Within rev-vdW-DF2, CH3-precovered (5.4 nm⁻²), Si-terminated CoSi2(111) with adsorbed SiH3CH3 (surface cell area 1.12 nm²) (remark: the surface itself rearranges) is found to have a r(C–H) within the adsorbate of 1.10 Å, a r(C–Si) within the adsorbate of 1.88 Å and a r(Si–H) within the adsorbate of 1.50 Å.

Within HSE06, a Si vacancy near the interface of Si2N2O on Si(001) (9.0 Å into the Si from interface 2, at a site bonded to 4 Si, Fermi level at the VBM of Si, against Si) (remark: one site in one model; a broken-symmetry spin state; not checked against measurements) is found to have a formation energy, charge state 0 of 4.09 eV.

SiH2Cl2* → SiH2Cl* + Cl* over Ni-terminated δ-Ni2Si(100) (axes b < a < c) in the presence of 13.4 Si per nm² (surface cell area 1.05 nm²) was studied in rev-vdW-DF2 (remark: not checked against measurements; the surface itself rearranges), where its reaction energy E_rxn, non-interacting separate adsorbates equals -1.37 eV.

Within rev-vdW-DF2 on rescaled r²SCAN+rVV10 geometries, cleavage along the (10-10) plane of hexagonal BN [P63/mmc, #194] (layered hexagonal structure, cut between atomic planes 1.44 Å apart, with B and N outermost on both sides, reconstructed in a cell of 2.50 × 13.05 Å) (remark: not checked against measurements; the clean faces are a reconstruction, which may need heat to form; may depend on the slab's thickness; the slab may have begun to change phase, so it may depend on the thickness) is found to have a relaxed work of separation (both faces together, for the lowest structure found in r2SCAN+rVV10) of 3.44 J/m².

The C_As-H_i complex in cubic BAs [F-43m, #216] (charge 0, C3v symmetry, local vibrational mode: the 7th highest of 9, in a phonon gap) was studied in r²SCAN, where its squared amplitude of the normalized mass-weighted eigenvector on a B atom 1.42 Å from the defect H equals 0.26, its largest single-atom fractional contribution to the mode kinetic energy among the 3 B neighbors 1.70 Å away from the C of the defect equals 0.16, its squared amplitude of the normalized mass-weighted eigenvector on a B atom 1.70 Å from the defect C, 2nd largest of 3 such values equals 0.16, its kinetic energy fraction of the mode localised on the 3rd largest contributor of the 3 B neighbours at 1.70 Å from the defect C equals 0.15 and its fractional contribution of the defect's carbon atom to the kinetic energy of the mode equals 0.12.

Within ωB97X-D3(BJ), the reactant complex of the gas-phase insertion Ti(N(CH3)2)2Cl2 + SiF2 → Ti(N(CH3)2)2(SiClF2)Cl (spin multiplicity 1) is found to have a Ti–Cl distance (bond broken in the reaction) of 2.38 Å, a Ti-Cl Mayer bond order (bond broken by the reaction) of 0.69, a d(Ti–Si) for the bond formed by the reaction of 3.38 Å, a Ti–Si Mayer BO (bond made in the reaction) of 0.04, a d(Si–Cl) for the bond formed by the reaction of 2.49 Å and a Si–Cl Mayer BO (bond made in the reaction) of 0.46.

Within ωB97X-D3(BJ), the gas-phase protolysis Pt(MeCp)(CH3)(OH)2 + H2O → Pt(MeCp)(OH)3 + CH4 is found to have a Pt–C interatomic distance for the bond that reacts in the first reactant of 2.04 Å, a Mayer bond order (MBO) of the reactive Pt–C bond in the first reactant of 0.94, a first reactant's Hirshfeld charge on platinum of 0.59 e, a R_H–O (reacting bond in reactant 2) of 0.96 Å and a H–O Mayer bond order in the second reactant (reacting bond) of 1.00.

Al(N(CH3)2)Cp adsorbed on Al/Ru-terminated RuAl(110) was studied in optB88-vdW//rev-vdW-DF2 (remark: the same calculation in rev-vdW-DF2 missed its lab check; an adsorbate's ring lies on the surface, and has nearly left its metal; some starts fell apart, so it may be short-lived), where its formation energy taking Al(s), CH4(g), NH3(g) and H2(g) as the reference states equals 4.33 eV.

breaking of the Si-O bond of SiF2-O in ring SiF2O(SiH2O)2 (strained SiO2 cluster) by water, with H3PO4 assisting, in aqueous solution (3 additional explicit water molecules, 1 M etchant, associative mechanism) was studied in ωB97M-V/SMD//B3LYP-D4 (remark: this method missed its lab check), where its relative free energy at 25 °C of the adduct formed as the second intermediate, with the sum of the isolated reactants set to zero equals 35.4 kJ mol⁻¹ and its Gibbs energy of the third activated complex (breaking of the Si-O bond and transfer of H) minus that of the separated reactants at 25 °C equals 35.9 kJ mol⁻¹.

An O atom (bonded to 3 In and 1 Zn; 3.02 Å from the defect) at interstitial H (charge -1; as a hydroxyl; nearest metals Zn at 2.5 Å, Zn at 2.5 Å, In at 2.6 Å, In at 2.9 Å and In at 3.1 Å) in amorphous In-Zn mixed oxide with a molar In-to-Zn ratio of 1:1 was studied in r²SCAN (remark: such values missed their lab check; a learned potential made the glass; it may ionize in a larger cell; metals trap two of the electrons, and in HSE06 such forms are almost never as stable as charge +1; includes a lasting rearrangement of the glass), where its ¹⁷O quadrupolar coupling constant C_Q equals -1.98 MHz and its η (EFG) equals 0.83.

Within rev-vdW-DF2, Al(CH3)2Cl* dissociating into Al(CH3)2* and Cl* on Al/Ni-terminated NiAl (110) precovered with 2.4 1-dimethylamino-2-propoxide per square nanometre (1.64 nm² cell, dmap: 1-dimethylamino-2-propoxide) (remark: this method missed its lab check on clean surfaces' barriers; the layer has a lower arrangement that the search missed; any barrier to entering the layer is left out) is found to have an energy of the activated complex relative to the reactant in the gas phase of -0.39 eV.

Within RPBE on r²SCAN geometries, germanium diffusion via vacancies in cubic ScAl [Pm-3m, #221] (initial configuration Ge on Sc site plus V(Sc), ground-state pair has Ge shifted to the Al site) (remark: the same calculation in r2SCAN missed its lab check; an upper bound) is found to have an E_a for diffusion at constant c_v of 0.73 eV.